Formula; Symmetry; System; Method; Remark; Result
GeSi5; No. 119; (100) facet, 3.9 Å film, hydrogen-capped; HSE06@PBE; -; calculated VBM–CBM gap 2.89 eV
scandium indium nitride (Sc5In2N7); No. 12; carbon replacing nitrogen (next to 6 Sc), 1 in 14; PBE; doubtful; "total spin magnetic moment of the cell 0.170 Bohr magnetons; highest spin magnetic moment among all atomic sites 0.051 Bohr magnetons"
ordered W0.5Mo0.5SeTe; No. 187; neutral tellurium on the tungsten site, 24-atom cell; rev-vdW-DF2; -; "mean radial displacement of the defect's first coordination shell (positive outward) 0.150 Å; maximum host-atom displacement Δr_max 0.191 Å"
Ni-In-Bi compound Ni3In2Bi2; No. 12; -; r2SCAN; -; cell volume per atom 19.6 Å^3/atom
ordered Hf0.5Zr0.5N; No. 123; carbon replacing nitrogen (next to 2 Hf and 4 Zr), 1 in 16; PBEsol; -; substitution energy 1.64 eV
mercury sulfide (HgS); No. 154; antimony replacing sulfur, 1 in 12; r2SCAN; -; "total spin magnetic moment of the cell 1 Bohr magnetons; highest spin magnetic moment among all atomic sites 0.273 Bohr magnetons"
Sr-Al compound SrAl4; No. 139; -; PBEsol; -; cell volume per atom 21.9 Å^3/atom
magnesium telluride (MgTe); -; film with its surfaces parallel to the (10-10) planes, about 12 Å thick, with S for the outermost Te; HSE06@PBE; -; ionization potential 6.19 eV